Calculated properties

With DFT-PBE, we obtain for Ni2TiSc4Si in I4/mcm, tetragonal a theoretical density of 4.23 g/cm³, a formation energy with respect to competing phases of 66 meV atom⁻¹, an E_coh of 4.94 eV per atom and a density of states at the Fermi level of 1.14 per eV per atom.
With DFT-r2SCAN, we obtain for ZrFeK2Se4 in P2/m, monoclinic a V/N of 25.6 Å3/atom.
Calculations on HfCuRbTe3 in Cmcm, orthorhombic with DFT-r2SCAN yield a theoretical density of 6.36 g/cm³, an E_coh of 3.88 eV per atom and a density of states at the Fermi level of 0.02 per eV per atom.
Calculations on ReLi2O3 in C2/m, monoclinic with DFT-r2SCAN yield an enthalpy of formation of -1.95 eV per atom.
With DFT-r2SCAN, we obtain for AlCoZr in Cmcm, orthorhombic an enthalpy of formation of -0.44 eV per atom.
With DFT-r2SCAN, we obtain for U4CeN5 in R-3m, rhombohedral a maximum atomic magnetic moment μ_max of 1.52 Bohr magnetons, a saturation magnetic polarisation Js of 0.00 T, an abs((N_↑ − N_↓)/(N_↑ + N_↓)) at EF of 0.0 % and an energy by which FM order is favored over the best competing order of -23 meV per magnetic atom.
Calculations on Ca3AsN in Pm-3m with r²SCAN+rVV10 yield a magnetization M of 0.00 μ_B/atom.
With DFT-HSE06, we obtain for IrLi3O4 in P-1, triclinic an Eg^HSE06 of 1.71 eV.
With DFT-r2SCAN, we obtain for V2TlSe2F in P4/mmm, tetragonal a V/N of 21.1 Å3/atom.
Calculations on TiTlCsO3 in Cmcm, orthorhombic with HSEsol yield a V/N of 19.6 Å3/atom.
With DFT-PBE, we obtain for TiEu2O3Br in P4/nmm, tetragonal a theoretical density of 6.37 g/cm³, a formation energy with respect to competing phases of 77 meV atom⁻¹, an E_coh of 5.52 eV per atom and a density of states at the Fermi level of 0.44 per eV per atom.
With DFT-r2SCAN, we obtain for AlMg3Yb4 in Im-3m, cubic a magnetization M of 0.07 μ_B/atom.